rMS-RPBEl run on trigonal TiVS2Se2 (P-3m1, #164) finished: net spin moment = 0.17 μB/atom
PBEsol run on NiAuCo3In (P-6m2) finished: theoretical band-gap energy = 0.00 eV
HSE06 run on orthorhombic TiWNi2Al4 (Pmm2, #25) finished: electronic DOS in a window of about ±0.2 eV centered on the Fermi energy = 0.406 states/eV per atom
GAM run on rhombohedral Mg2ScNi9 (R-3m, #166), biaxially strained by -1% in the (0001) plane finished: electronic DOS in a window of about ±0.4 eV centered on the Fermi energy = 1.015 states/eV per atom, spin polarization around the Fermi energy = -38.22 %, maximum spin magnetic moment on a single atom = 0.354 μ_B
PBEsol run on monoclinic Ca2LaNbO6 (C2/m, #12) finished: theoretical E_g (direct) = 3.225 eV
r²SCAN+D3(BJ) run on trigonal TiZr3SSe7 (P3m1, #156) finished: theoretical band-gap energy = 0.29 eV
r²SCAN+D3(BJ) run on triclinic C14H12Ag2F6N4S4 (P-1, #2) finished: formation energy from the elements = -0.37 eV atom⁻¹
LAK run on orthorhombic La4NiO8 (Cmmm, #65), +1% uniaxial deformation along [001] finished: theoretical E_g (direct) = 1.119 eV
r²SCAN run on orthorhombic Sc2S2Te (Immm, #71), biaxially strained by +3% in the (001) plane finished: CBM effective mass = 0.73 m_e
r²SCAN run on Sc2S2Se (Immm), +4.5% shear strain between [001] and [100] finished: CBM effective mass = 0.49 m_e
r²SCAN run on tetragonal B2PN (I-42d, #122) finished: speed of sound (shear waves, polycrystal) = 8.573 km/s, Debye temperature from elastic constants = 1366 K
AK13 run on trigonal Ba2PbS3 (P-3m1, #164), 33% unlike-species pairs, P3m1 ordering finished: theoretical band-gap energy = 3.32 eV
r²SCAN run on tetragonal LuNi2Si3 (I4/mmm, #139) finished: formation energy from the elements = -0.70 eV atom⁻¹
r²SCAN run on orthorhombic Ti2CrCoPt2Al2 (Pmmm, #47), -0.75% uniaxial deformation along [100] (remark: doubtful) finished: net spin moment = 0.13 μB/atom
r²SCAN run on trigonal RuW3C2N2 (P3m1, #156) finished: electronic DOS in a window of about ±0.2 eV centered on the Fermi energy = 0.464 states/eV per atom
HSE06 run on tetragonal PdIn5 (P4/mmm, #123), -0.75% uniaxial deformation along [110] finished: theoretical band-gap energy = 0.00 eV
PET-OMat-S (machine-learned potential) run on Ti2AgAl3 (P63/mmc) (remark: without LO-TO splitting) finished: ω_max(Γ) = 490 1/cm
PBEsol run on tetragonal Ti3Pd5 (P4/mmm, #123), at p = 10 GPa finished: electronic DOS in a window of about ±0.2 eV centered on the Fermi energy = 0.637 states/eV per atom
PET-OMat-S (machine-learned potential) run on orthorhombic Ca8Zn6CdSn (Cmmm, #65) finished: V/N = 26.0 A^3/atom
LDA run on orthorhombic germanium monoxide (Cmce, #64) finished: V/N = 13.6 A^3/atom
PBEsol+DMFT run on rutile VO2 (P42/mnm), +2.25% shear strain between [110] and [001] finished: largest lasting magnetic moment of any d shell in the paramagnetic regime = 0.686 μ_B, instantaneous d-shell moment (maximum over sites) = 1.589 μ_B, mass enhancement factor = 2.034
r²SCAN run on CoRuSb2 (P21/m) finished: electronic DOS in a window of about ±0.2 eV centered on the Fermi energy = 0.371 states/eV per atom
PBEsol run on rhombohedral WPb3S4Se4 (R3m, #160) finished: median energy of optical transitions = 1.937 eV
HSE06 run on monoclinic Ag2HgSnSTe3 (Cm, #8), biaxially strained by -1.6% in the (010) plane finished: theoretical band-gap energy = 0.44 eV